Computed values

lithium niobate-type zinc metagermanate was studied in rev-vdW-DF2, where its mean atomic volume equals 9.8 Å³/atom. Within DFT (r2SCAN), B1 barium oxide (1 GPa) is found to have an a-axis lattice constant of 5.519 Å, a density of 6.059 g/cm3, a ⟨dNN⟩ of 2.759 Å, a d_min(O–first shell) of 2.759 Å, a longest O bond length in the first coordination shell of 2.759 Å and a (V − V0)/V0 of -1.273 %. Experiment gives BaO (NaCl type, Fm-3m) at ambient pressure a = 5.54 Å. Experiment gives BaO (halite, Fm-3m) at ambient pressure a density of 6.09 g/cm³ (calculated from molar volume). Within DFT (r2SCAN), AgCuAl2 in I-4m2, tetragonal is found to have a D(E) averaged from about 0.2 eV below to about 0.2 eV above EF of 0.348 states/eV per atom, an average vF of 8.978 10⁵ m/s, a ħω_p (directional average) of 7.884 eV, an ωp (basal plane) of 8.132 eV, an intraband plasma energy for polarisation parallel to the c axis of 7.364 eV and a direction-averaged resistivity scaling figure of merit (ρ0λ) of 8.545 10⁻¹⁶ Ω m². Cu2CdGeS2Te2 in Fmm2, orthorhombic was studied in hybrid DFT (HSE06), where its average electron effective mass equals 0.13 m₀. SrGe2Br6 in C2/m, monoclinic was studied in r²SCAN+rVV10, where its directionally averaged hole effective mass (harmonic mean) equals 1.163 m₀. MoInO4 in Cmmm was studied in r²SCAN+rVV10, where its total magnetic moment per atom equals 0.17 Bohr magnetons per atom. Within DFT-PBEsol, CdAg2SnTe4 in I-42m, tetragonal (at the lattice parameters of CuAg2SnTe4) (remark: without LO-TO splitting) is found to have a maximum zone-center phonon frequency (no LO-TO splitting) of 206 cm-1. Li4Ba2Ca2SbAs3 in Cm, monoclinic was studied in DFT-PBEsol (remark: doubtful: it relaxed to a cell whose proportions differ from the given one's by over 8%), where its average ε∞ equals 10.27 and its n∞ (orientational average) equals 3.205. Ca2AlGaTa2O10 in C2, monoclinic was studied in MACE-MPA-0 (machine-learned potential), where its mean atomic volume equals 13.3 Å³/atom. Within DFT (r2SCAN), AlNiF6 in R-3, rhombohedral (remark: doubtful: two programs disagree under PBEsol) is found to have a total magnetic moment per atom of 0.38 Bohr magnetons per atom. Within hybrid DFT (HSE06), LiZnAsO4 in I-4, tetragonal (at the lattice parameters of LiZnPO4) (remark: doubtful: two programs disagree under PBEsol) is found to have a mean As-site bond distance (CN = 4) of 1.677 Å. antimony phosphate (SbPO4) in Cmcm, orthorhombic was studied in optB86b-vdW, where its computed band gap equals 3.58 eV. Within DFT-PBEsol, ZrPdNiSn in F-43m, cubic (remark: without LO-TO splitting) is found to have a maximum zone-center phonon frequency (no LO-TO splitting) of 175 cm-1. Within r²SCAN+D3(BJ)-ATM, TiCu2Al in P6_3/mmc, hexagonal is found to have a heat of formation of -0.28 eV per atom. Within GAM, NbPd3Zn2 in P4/mmm, tetragonal is found to have a heat of formation of -0.44 eV per atom. WCu2Ni in Pmmm, orthorhombic was studied in DFT (r2SCAN), where its D(E) averaged from about 0.2 eV below to about 0.2 eV above EF equals 0.638 states/eV per atom, its ħω_p (directional average) equals 5.436 eV and its direction-averaged resistivity scaling figure of merit (ρ0λ) equals 8.574 10⁻¹⁶ Ω m². Cd4Zn2SeS3Te2 in C2, monoclinic ((001) in-plane biaxial strain of -1.5%) was studied in hybrid DFT (HSE06), where its mean atomic volume equals 26.7 Å³/atom. Ga2TeS in P6_3mc, hexagonal was studied in PET-OMat-S+D3(BJ) (machine-learned potential), where its mean atomic volume equals 25.6 Å³/atom. AgAlTe2 in Pmn21 was studied in PET-OMat-S (machine-learned potential), where its shear modulus (VRH average) equals 12.94 GPa, its Young's modulus (Voigt–Reuss–Hill average) equals 34.84 GPa, its Poisson's ratio (Voigt–Reuss–Hill average) equals 0.346, its polycrystalline longitudinal sound velocity equals 3.290 km/s, its polycrystalline transverse sound velocity equals 1.596 km/s and its Debye temperature (elastic) equals 168.4 K. Within DFT-PBEsol, TiTa2C2 in Immm, orthorhombic is found to have a heat of formation of -0.72 eV per atom. InGa2N3 in Imm2, orthorhombic (7.5 GPa) was studied in DFT-PBEsol, where its longest N bond length in the first coordination shell equals 2.125 Å and its (V − V0)/V0 equals -3.978 %. Cd2Zn3O5 in R3m, rhombohedral (at the lattice parameters of Mg2Zn3O5) was studied in hybrid DFT (HSE06), where its computed smallest valence-to-conduction band gap at the same k-point equals 1.487 eV. As measured, Cd0.4Zn0.6O (alloy, wurtzite, P63mc) has an optical gap of 2.95 eV (direct, electrodeposited polycrystalline film, optical transmission). Al3GaSb3P in R3m was studied in PET-OMat-S (machine-learned potential), where its polycrystalline longitudinal sound velocity equals 4.804 km/s, its polycrystalline transverse sound velocity equals 2.743 km/s and its Debye temperature (elastic) equals 300.2 K. Mg3In2Se6 in R3, rhombohedral was studied in DFT (r2SCAN), where its mean atomic volume equals 28.3 Å³/atom.